When Pd₃Sn in P6₃/mmc (lattice parameters set to Ag₃Sn values) is calculated with PBEsol+DMFT, the maximum long-time d-shell magnetic moment in the paramagnetic phase is 0.014 Bohr magnetons, the largest instantaneous d-shell moment m_inst is 0.671 Bohr magnetons and the quasiparticle mass renormalisation is 1.038.
When FeCo₃ in P6̄m2 is calculated with PBEsol+DMFT, the maximum long-time d-shell magnetic moment in the paramagnetic phase is 1.272 Bohr magnetons, the largest instantaneous d-shell moment m_inst is 2.179 Bohr magnetons and the quasiparticle mass renormalisation is 2.128.